Calculated properties

β-Si3N4(0001) with 6.0 NH2 and 6.0 NH per nm², reaction Ru(dmbd)(CO)3 → Ru(dmbd)(CO)2* + CO (neutral ligand's displacement; dmbd = 2,3-dimethylbutadiene), 1.50 nm² cell
functional: ωB97M-V//r2SCAN+rVV10
remark: not checked against measurements
back-reaction barrier (largest minimum-to-saddle climb): 1.11 eV

interstitial H near the interfaces of Hf0.5Zr0.5O2 over SiO2 on Si(001), 2.3 Å into amorphous Hf0.5Zr0.5O2 from interface 2 = first SiO2/Hf0.5Zr0.5O2 boundary, +1 state bonded to 1 O, -1 state bonded to 2 Hf
functional: HSE06
remark: one site in one model; a metastable level; includes a wider rearrangement of the stack; the H stays a proton, with its electrons on the stack's own atoms; this method missed its lab check
thermodynamic charge-state transition energy (0/-1) from the top of the silicon valence band: 0.13 eV
thermodynamic transition level (0/-1), energy below the conduction band minimum of Si: 1.00 eV
ε(0/-1) − E_VBM, a-SiO2: 3.60 eV
depth of the (0/-1) defect level below the conduction band edge of amorphous SiO2: 3.87 eV
ε(0/-1) − E_VBM, a-Hf0.5Zr0.5O2: 3.27 eV
depth of the (0/-1) defect level below the conduction band edge of amorphous Hf0.5Zr0.5O2: 2.04 eV

amorphous indium gallium oxide with an atomic In:Ga ratio of 1:2, O atom (neighbours Ga at 1.82 Å (which has 4 O), Ga at 1.96 Å (3 O), In at 2.10 Å (5 O); 2.35 Å from the defect) at an O vacancy (charge 0; the missing O was bonded to 1 In and 2 Ga; nearest metals Ga at 1.5 Å, In at 1.9 Å, Ga at 2.4 Å, In at 3.2 Å and Ga at 3.6 Å)
functional: r2SCAN ΔSCF
remark: not checked against measurements; a learned potential made the glass
O 1s BE shift vs. mean O BE of the defect-free film: 0.43 eV

a-SiO2 (1 OH per 6 Si, Si36O75H6 supercell), reaction Si-OH + CH3OH → Si-OCH3 + H2O of one molecule with one Si-OH bond, at one 1.61 Å bond picked as typical, with the attacked Si bonded to 4 O, and the leaving O to 1 H and 1 Si at an angle of 122° to the bond, in the product
functional: r2SCAN+rVV10
remark: the glass is a bond-switching model
Bader charge on the attacked Si atom: 3.26 e
net atomic charge of the molecule's O from Bader analysis: -1.41 e

amorphous InGaZnO_x (In/Ga/Zn molar ratio 5/1/3), Zn atom (bonded to 4 O; 2.37 Å from the defect) at interstitial H (charge -1; as a hydroxyl; nearest metals Zn at 2.4 Å, Zn at 2.5 Å, In at 2.7 Å, In at 3.0 Å and Zn at 3.1 Å)
functional: HSE06 on r2SCAN geometries
remark: such values missed their lab check; a learned potential made the glass; it may ionize in a larger cell; metals trap two of the electrons, and in HSE06 such forms are almost never as stable as charge +1; the sign means little, as η is near 1
zinc-67 quadrupolar coupling C_Q: -21.6 MHz

amorphous InGaZnO_x (In/Ga/Zn molar ratio 1/2/1), Ga atom (bonded to 4 O at 1.81 to 1.88 Å), quenched sample no. 8, free of defects
functional: HSE06 on r2SCAN geometries
remark: such values missed their lab check; a learned potential made the glass
⁷¹Ga quadrupolar coupling constant C_Q: 23.7 MHz

3C-SiC in F-43m, copper replacing silicon (Cu_Si), 3C polytype, charge +1, spin 1, about C3v symmetry, nucleus: Cu with 4 C at 2.00 to 2.03 Å, part of the defect and with the most spin
functional: HSE06
remark: not checked against measurements
copper-63 quadrupolar coupling constant: -52.5 MHz
electric field gradient asymmetry parameter: 0.00

amorphous indium gallium oxide with an atomic In:Ga ratio of 2:1, Ga atom (bonded to 4 O at 1.79 to 1.89 Å), quenched sample no. 3, free of defects
functional: r2SCAN
remark: such values missed their lab check; a learned potential made the glass
⁷¹Ga quadrupolar coupling constant C_Q: -22.5 MHz
quadrupolar asymmetry parameter η_Q: 0.47

Ge(100) 2×1 with each dimer OH-capped on one atom and H-capped on the other, the OH-capped atoms all on the same side of the row, and 2.3 Cl per nm² substituted for OH, removal of one surface atom as GeCl(g), simulation cell with a 1.28 nm² cross-section parallel to the surface
functional: RPBE//r2SCAN+rVV10
remark: not checked against measurements; an upper bound
removal energy at the easiest site found, with any ligands taken from the surface: 3.49 eV

gas-phase dissociative ionization e⁻ + SeMePh → SePh⁺ + CH3 + 2 e⁻
functional: ωB97M-V//ωB97X-D3(BJ)
remark: not checked against measurements
thermochemical threshold E_th(0 K): 10.72 eV

H transfer from adsorbed CH3CH2OH to the surface, leaving adsorbed CH3CHOH, on Ru(0001) already bearing 1.9 MeCp ligands per square nanometer, 1.59 nm² of surface per periodic cell
functional: harmonic transition-state theory on RPBE//rev-vdW-DF2
remark: any barrier to entering the layer is left out
common logarithm of the reaction probability per surface collision from the gas phase at 300 °C, layer blocking not included: -13.2

Mo3Al in Pm-3n, freestanding NW (wire axis ∥ [111], D = 0.74 nm), 24-atom Al6Mo18 repeat unit, axial transport at 300 K
functional: RPBE on rescaled r2SCAN geometries
remark: not checked against measurements; functionals differ widely on its moments
conductance in the ballistic limit: 3.88 G₀
ballistic conductance per unit cross-sectional area: 0.696 ×10¹⁵ S/m²
ballistic conductance per unit area normalised by its bulk value: 1.39
ratio of electrical conductivity to that of the bulk for a common constant relaxation time: 1.15

amorphous Ga-Zn oxide (Ga:Zn = 1:5), O atom (bonded to 4 Zn; 2.61 Å from the defect) at an O vacancy holding one H (charge +1; as H on metal; the missing O was bonded to 4 Zn; nearest metals Zn at 1.6 Å, Zn at 2.0 Å, Zn at 2.1 Å, Zn at 2.9 Å and Zn at 3.5 Å)
functional: r2SCAN
remark: not checked against measurements; a learned potential made the glass; without the cell's charged background, about 0.2 eV higher per unit of positive charge; with the core hole its sign may differ
O 1s BE shift (initial state only) vs. mean O BE of the defect-free film: -0.11 eV
initial-state O 1s core-level binding energy shift relative to the same atom in the defect-free structure: -0.24 eV

AlH(EtCp) adsorbed on Al-terminated NiAl(100)
functional: RPBE//rev-vdW-DF2
remark: the same calculation in rev-vdW-DF2 missed its lab check; an adsorbate's ring lies on the surface, and has nearly left its metal; some starts fell apart, so it may be short-lived
ΔE_f (vs. Al(s), CH4(g), H2(g)): 7.17 eV

zincblende GaP, arsenic replacing gallium (As_Ga), total magnetic moment 0 μB for q = 0 and 1 μB for q = -1
functional: HSE06
remark: other motions may carry the capture; the carrier changes its orbital on the way; from an extrapolated curve; such barriers missed their lab check, and real ones can be far lower
Marcus activation energy for hole capture by the defect in charge state -1: 1.14 eV

Ru(C6H6)(chd) adsorbed on Al-terminated RuAl(100) precovered with 16.1 H per nm², 1.61 nm² cell, chd: 1,3-cyclohexadiene
functional: rev-vdW-DF2
remark: this method missed its lab check on clean surfaces; it binds differently on the clean surface
shift in adsorption energy vs. the clean surface (positive if weaker): -1.09 eV

aminated (001) surface of monoclinic HfO2 with 3.8 bridging NH2 and 3.8 bridging OH groups per nm², C atom (in C4F5; bonded to 2 F and C; C-F 1.32 Å, C-C 1.33 Å) of reacted hexafluorobutadiene (split into C4F5 (on O) and F (on Hf)), θ = 0.95 nm⁻²
functional: r2SCAN ΔSCF on r2SCAN+rVV10 geometries
remark: not checked against measurements; the surface is metastable, as it has a lower form; other products may be lower
C 1s chemical shift in the initial-state approximation, referenced to carbon bonded to 2 F and one C in the free C4F6 molecule: -1.13 eV

the aqueous oxidation of the Si-Si bond of SiF-Si across the dimer of a nine-atom cage cut from Si(100) and capped with H (a cluster model of silicon) by HO2⁻, 3 further explicit waters, etchant at 1 mol/L, multistep oxidation
functional: PBE0-D3(BJ)/SMD//B3LYP-D4
remark: this method missed its lab check; no saddle was found, so a constrained structure stands in for it
first transition-state free energy referenced to the reactants at infinite separation (silicon–oxygen bond formation, 25 °C): 30.9 kJ/mol

O interstitial near the amorphous HfO2/amorphous SiO2 interface, 4.0 Å inside a-SiO2 from interface 1, coordinated by 2 O (q = +2) or 3 Hf (q = -2)
functional: TASK
remark: one site in one model; a metastable level in HSE06; the defect moves or rebonds away from this site; not converged with the cell's size; its depth differs with its charge; the same calculation in HSE06 missed its lab check
ε(-1/-2) − E_VBM, a-HfO2: 0.36 eV

4H-SiC with a nitrided SiO2 dielectric on its polar faces, O atom (bonded to 2 Si at 1.63 to 1.64 Å with an angle of 119°; 3.6 Å from the defect's centre; 0.9 Å into the amorphous SiO2 from the interface at the Si face (0001) of 4H-SiC) at interstitial H (charge -1; 3.1 Å into the amorphous SiO2 from the interface at the Si face (0001) of 4H-SiC) in a stack
functional: r2SCAN ΔSCF on HSE06 geometries
remark: atoms' shifts narrowly missed their lab check; one small model of the interface
defect-induced shift in the O 1s binding energy of the same atom: -0.41 eV

As dangling bond with one As, one Ga and one In back-bond near the Al2O3/As-terminated In0.5Ga0.5As(001) interface, 1.4 Å into the In0.5Ga0.5As from interface 2, the lower As-terminated (001) face of In0.5Ga0.5As against Al2O3, total charge 0, reaction: As• + HCl → As-Cl + H
functional: LC-ωPBE
remark: one path at one site in one model; the dangling bond's spin starts on another atom; not checked against measurements
reaction energy from isolated reactants to isolated products: 1.94 eV

IrF6* → IrF5* + F* on Si-terminated IrSi(011) (b < a < c) with 7.6 I nm⁻² preadsorbed, 1.57 nm² of surface per periodic cell
functional: optB88-vdW//rev-vdW-DF2
remark: the same calculation in rev-vdW-DF2 missed its lab check on clean surfaces' barriers; the layer rearranges into a higher form than its reference, and a lower one may exist
activation barrier relative to the adsorbed reactant: 0.21 eV

amorphous In-Zn oxide (In:Zn = 1:5), In atom (with a share of the trapped electrons; neighbours O at 2.03, 2.26, 2.27 and 2.37 Å; nearest metal Zn at 2.72 Å; 5.41 Å from the defect) at interstitial H (charge -1; as a hydroxyl; nearest metals Zn at 2.4 Å, Zn at 2.4 Å, Zn at 2.6 Å, Zn at 2.8 Å and In at 2.9 Å)
functional: HSE06 ΔSCF on r2SCAN geometries
remark: not checked against measurements; a learned potential made the glass; it may ionize in a larger cell; metals trap two of the electrons, and in HSE06 such forms are almost never as stable as charge +1; without the cell's charged background, about 0.2 eV higher per unit of positive charge
In 3d BE shift vs. mean In BE of the defect-free film: -0.92 eV

threefold-coordinated Si (three Si neighbours) with added SH, close to the interface of Si2N2O on Si(001), 1.0 angstroms inside the silicon from interface 2
functional: r2SCAN
remark: one site in one model; its depth differs with its charge; this method missed its lab check
S–H interatomic distance, q = 0: 1.338 angstrom
harmonic S-H bond-stretching frequency, q = 0: 2690 1/cm
anharmonic S-H stretch LVM frequency, charge state 0: 2590 1/cm
harmonic ω(S-D) at charge state 0: 1931 1/cm
ν_anh(S-D), charge 0: 1880 1/cm

α-cristobalite SiO2(101) surface with 4.9 single silanol groups per nm², surface O atom (bonded to Si, and to Ga of the adsorbate; 0.3 Å below the adsorbate-free surface's top heavy atom) beside the adsorbed product of the step O-Ga(NMe2)2* + H → O-Ga(NMe2)* + HNMe2 (earlier: Ga(NMe2)3 monomer binds at O-H and loses NMe2 as HNMe2), θ = 0.61 nm⁻²
functional: HSE06 ΔSCF on r2SCAN+rVV10 geometries
remark: its lab check passed, but had no case like this; the product may have lower forms
BE(O 1s) relative to E_vac of the surface prior to adsorption (single-line experimental calibration): 536.47 eV
oxygen 1s core-electron binding energy shift (ΔCEBE) from the same level in the substrate: -1.48 eV

clean Co(0001), ordered monolayer of the alcohol C10H5F17O (R-OH → RO* + ½ H2, R = 1H,1H,2H,2H-perfluorodecyl), surface density 3.81 molecules per nm², 2 in each cell
functional: r2SCAN+rVV10 on rev-vdW-DF2 geometries
remark: not checked against measurements
monolayer formation energy per molecule from the uncoated substrate and the vapor (negative values favorable): -1.77 eV
work function of the bare surface: 5.12 eV

wurtzite ZnO(10-10) fluorinated to 11.9 F nm⁻², etch step HF(g) → F (on 3 Zn) + H (on 1 O), with the surface's O-Zn parted (HF splitting its H-F bond, starting over Zn and O), computational cell spanning 1.34 nm² in the surface plane
functional: r2SCAN+rVV10
remark: not checked against measurements; a higher saddle may lie on the way; a lower path may exist; the saddle covers only a later part of the step; the surface is metastable, as it has a lower form
forward barrier from the starting geometry of the path: 0.03 eV
ΔE_TS vs. isolated reactants: -0.88 eV
overall reaction barrier, taken as the greatest climb from any state to one after it: 0.03 eV

cubic BAs, nickel replacing boron (Ni_B), total magnetic moment 3 μB for q = 0 and 2 μB for q = -1
functional: DD-r2SCAN
mass-weighted lattice relaxation ΔQ between the 0 and -1 charge states: 1.97 amu^½ Å
maximum displacement of any atom between the q = 0 and q = -1 geometries: 0.14 angstrom

m-Hf0.5Zr0.5O2 (-111) slab in vacuum (P21/c, 6 cation layers), Hf and Zr in alternate planes, with 2 H2O taken up on each face, doped with 2 Gd for Hf and 1 O vacancy per 44 Å² cell, dopants in the second cation layer at the face with the higher vacuum level before doping
functional: PBEsol on r2SCAN+rVV10 geometries
remark: not checked against measurements; sensitive to the arrangement of H
doping-induced change in the vacuum-level step (face with the higher undoped vacuum level minus face with the lower): -0.43 eV

Si in Fd-3m, O_Si at the 90° Shockley partial, Burgers vector 1/6⟨112⟩, line along ⟨110⟩, glide plane (111), core structure: glide set, with the double-period reconstruction, one defect per 15.4 Å of line
functional: HSE06 on r2SCAN geometries
remark: the same calculation in r2SCAN missed its lab check
segregation energy to the dislocation for charge state 0, sign chosen so that positive means attraction: 2.15 eV

gaseous AlH(SiMe3), name: hydrido(trimethylsilyl)aluminium
functional: binary-encounter-Bethe (BEB) theory on G0W0 levels//ωB97X-D3(BJ)
remark: not checked against measurements
k_iz (Maxwellian, T_e = 2 eV): 1.2e-15 m³/s
k_iz (Maxwellian, T_e = 3 eV): 6.8e-15 m³/s
k_iz (Maxwellian, T_e = 5 eV): 3.5e-14 m³/s
k_iz (Maxwellian, T_e = 10 eV): 1.5e-13 m³/s

zinc-blende SiGe in F-43m, Co on Si's site, an ordered alloy, charge -1, spin 1, about Cs symmetry, nucleus: Si with 4 Ge at 2.39 to 2.41 Å, 3.93 Å from the atom with the most spin, mean of 4 alike
functional: HSE06
remark: the isotropic part lacks core polarization
isotropic hyperfine constant a(²⁹Si): -9.41 MHz
anisotropic HF interaction constant b for ²⁹Si (defined by A∥ = a + 2b): -1.06 MHz